Compound & Space group & System & Method & Result \\
\hline
Ni$_{2}$CoRe & Cmcm & - & r²SCAN & crystal density 13.15 g/cm^3; energy above the convex hull of competing phases 162 meV atom⁻¹; cohesive energy 5.28 eV atom⁻¹; electronic density of states at the Fermi level N(E$_{F}$) 1.02 per eV per atom \\
AsTeSe & C2/m & - & r2SCAN+rVV10 & crystal density 5.52 g/cm^3; energy above the convex hull of competing phases 38 meV atom⁻¹; cohesive energy 2.80 eV atom⁻¹ \\
BiAl7Zr2Ba2 & P-3m1, #164 & - & r²SCAN & crystal density 4.42 g/cm^3; energy above the convex hull of competing phases 126 meV atom⁻¹; cohesive energy 4.08 eV atom⁻¹; electronic density of states at the Fermi level N(E$_{F}$) 0.33 per eV per atom \\
AlCu$_{2}$ & Cmcm & - & r²SCAN & crystal density 6.94 g/cm^3; energy above the convex hull of competing phases 8 meV atom⁻¹; cohesive energy 4.02 eV atom⁻¹; electronic density of states at the Fermi level N(E$_{F}$) 0.27 per eV per atom \\
SnZnMgO$_{4}$ & Imma & - & r²SCAN & crystal density 5.64 g/cm^3; energy above the convex hull of competing phases -8 meV atom⁻¹; cohesive energy 4.68 eV atom⁻¹ \\
Be$_{4}$CuBTe$_{6}$ & C222 & - & r2SCAN+rVV10 & crystal density 5.49 g/cm^3; cohesive energy 3.67 eV atom⁻¹ \\
Ca$_{4}$H$_{8}$N$_{2}$ & Cm & - & r²SCAN & crystal density 1.99 g/cm^3; energy above the convex hull of competing phases 50 meV atom⁻¹; cohesive energy 3.29 eV atom⁻¹ \\
Co$_{15}$Sc$_{17}$ & Fm-3m & - & r²SCAN & crystal density 5.37 g/cm^3; energy above the convex hull of competing phases 40 meV atom⁻¹; cohesive energy 4.59 eV atom⁻¹; electronic density of states at the Fermi level N(E$_{F}$) 0.36 per eV per atom \\
Zr$_{3}$Lu$_{2}$C$_{2}$O$_{4}$ & P-3m1 & - & r²SCAN & crystal density 8.33 g/cm^3; energy above the convex hull of competing phases 96 meV atom⁻¹; cohesive energy 7.31 eV atom⁻¹; electronic density of states at the Fermi level N(E$_{F}$) 0.13 per eV per atom \\
PtRhCo & P3m1 & - & r²SCAN & crystal density 14.56 g/cm^3; energy above the convex hull of competing phases 62 meV atom⁻¹; cohesive energy 5.31 eV atom⁻¹; electronic density of states at the Fermi level N(E$_{F}$) 1.02 per eV per atom \\
OsRe$_{2}$Nb$_{5}$ & I4/mmm & - & r²SCAN & crystal density 12.92 g/cm^3; energy above the convex hull of competing phases 17 meV atom⁻¹; cohesive energy 7.24 eV atom⁻¹; electronic density of states at the Fermi level N(E$_{F}$) 0.56 per eV per atom \\
PtHfS4 & P-3m1 & - & r2SCAN+rVV10 & crystal density 6.74 g/cm^3; energy above the convex hull of competing phases 6 meV atom⁻¹; cohesive energy 5.30 eV atom⁻¹ \\
Au$_{3}$Co$_{2}$Ta$_{3}$ & P2/m & - & r²SCAN & crystal density 16.22 g/cm^3; energy above the convex hull of competing phases 105 meV atom⁻¹; cohesive energy 5.49 eV atom⁻¹; electronic density of states at the Fermi level N(E$_{F}$) 0.50 per eV per atom \\
TiThGaBaN$_{3}$ & Cmcm & - & r²SCAN & crystal density 6.94 g/cm^3; energy above the convex hull of competing phases 55 meV atom⁻¹; cohesive energy 5.69 eV atom⁻¹; electronic density of states at the Fermi level N(E$_{F}$) 0.09 per eV per atom \\
MgPb$_{3}$Se$_{4}$ & Cmmm & - & r2SCAN+rVV10 & crystal density 7.42 g/cm^3; energy above the convex hull of competing phases 51 meV atom⁻¹; cohesive energy 3.56 eV atom⁻¹ \\
OsGdSr$_{2}$O$_{6}$ & C2/m & - & r²SCAN & crystal density 7.28 g/cm^3; energy above the convex hull of competing phases 6 meV atom⁻¹; cohesive energy 5.97 eV atom⁻¹ \\
Ga$_{7}$Cs$_{3}$Si$_{6}$Sb$_{4}$ & F-43m & - & r2SCAN+rVV10 & crystal density 5.06 g/cm^3; energy above the convex hull of competing phases 59 meV atom⁻¹; cohesive energy 3.37 eV atom⁻¹ \\
titanium diarsenide (TiAs$_{2}$) & Pnma & - & r²SCAN & crystal density 6.50 g/cm^3; energy above the convex hull of competing phases 19 meV atom⁻¹; cohesive energy 4.15 eV atom⁻¹; electronic density of states at the Fermi level N(E$_{F}$) 0.19 per eV per atom \\
PtMg$_{3}$ & P6$_{3}$cm & - & r²SCAN & crystal density 5.92 g/cm^3; energy above the convex hull of competing phases -33 meV atom⁻¹; cohesive energy 3.32 eV atom⁻¹; electronic density of states at the Fermi level N(E$_{F}$) 0.46 per eV per atom \\
WFe2Be & Fm-3m & - & r²SCAN & crystal density 10.79 g/cm^3; energy above the convex hull of competing phases 225 meV atom⁻¹; cohesive energy 5.17 eV atom⁻¹; electronic density of states at the Fermi level N(E$_{F}$) 0.34 per eV per atom \\
Tl2CaTe2 & R-3m & - & optB86b-vdW & crystal density 6.79 g/cm^3; energy above the convex hull of competing phases 40 meV atom⁻¹ \\
Bi$_{2}$Ni & P6$_{3}$/mmc & - & OFR2 & crystal density 11.01 g/cm^3; electronic density of states at the Fermi level N(E$_{F}$) 0.61 per eV per atom \\
Ti$_{8}$B$_{4}$C$_{5}$ & Pmmm & no spin & r²SCAN & crystal density 4.72 g/cm^3; cohesive energy 6.87 eV atom⁻¹; electronic density of states at the Fermi level N(E$_{F}$) 0.179 per eV per atom \\
NiSbO$_{4}$ & Cmmm & - & r²SCAN & crystal density 6.48 g/cm^3; energy above the convex hull of competing phases 79 meV atom⁻¹; cohesive energy 4.38 eV atom⁻¹; electronic density of states at the Fermi level N(E$_{F}$) 0.23 per eV per atom \\